{"formula": "Al6Ag", "sg": "C2/m", "xc": "PBEsol", "density of states within about 0.2 eV of the Fermi energy [states/eV per atom]": 0.374}
{"formula": "CoTiO3", "sg": "R-3", "case": "(0001) surface, 13.8 Å film", "xc": "PBEsol", "density of states within about 0.2 eV of the Fermi energy [states/eV per atom]": 0.697, "spin polarization P close to the Fermi level [%]": -100, "max. atomic spin moment ms [Bohr magnetons]": 2.397}
{"formula": "VCl3", "sg": "R-3", "case": "2D form, 2 layers", "xc": "revPBE", "density of states within about 0.2 eV of the Fermi energy [states/eV per atom]": 0.983, "spin polarization P close to the Fermi level [%]": 100, "max. atomic spin moment ms [Bohr magnetons]": 1.822}
{"formula": "TiSTe", "sg": "P3m1", "case": "2D form, 2 layers", "xc": "r2SCAN", "remark": "doubtful", "density of states within about 0.2 eV of the Fermi energy [states/eV per atom]": 0.316}
{"formula": "Ga2IrLi", "sg": "Fm-3m", "xc": "LDA", "density of states within about 0.2 eV of the Fermi energy [states/eV per atom]": 0.407, "⟨vF⟩ [10⁵ m/s]": 7.809}
{"formula": "hcp Cu(0001) surface", "sg": "P63/mmc", "case": "16.5 Å film", "xc": "WC", "density of states within about 0.2 eV of the Fermi energy [states/eV per atom]": 0.340}
{"formula": "Ir3Hf", "sg": "Pm-3m", "xc": "PBE+SOC", "density of states within about 0.2 eV of the Fermi energy [states/eV per atom]": 0.696, "⟨vF⟩ [10⁵ m/s]": 4.792}
{"formula": "hexagonal close-packed Pd(0001) surface", "case": "13.9 Å film", "xc": "PBE", "density of states within about 0.2 eV of the Fermi energy [states/eV per atom]": 2.401}
{"formula": "PdAl", "case": "(001) film, about 7 Å thick", "xc": "PBEsol", "density of states within about 0.2 eV of the Fermi energy [states/eV per atom]": 0.316}
{"formula": "WMo2Ni2", "sg": "C2/m", "case": "(100) surface, 15.9 Å film", "xc": "RPBE", "density of states within about 0.2 eV of the Fermi energy [states/eV per atom]": 0.861}
{"formula": "TiRuNiAl", "sg": "P4mm", "case": "(110) surface, 4.3 Å film", "xc": "PBEsol", "density of states within about 0.2 eV of the Fermi energy [states/eV per atom]": 0.747}
{"formula": "Al5V2(100) surface", "sg": "P4/mbm", "case": "9.0 Å film", "xc": "PBEsol", "density of states within about 0.2 eV of the Fermi energy [states/eV per atom]": 0.939}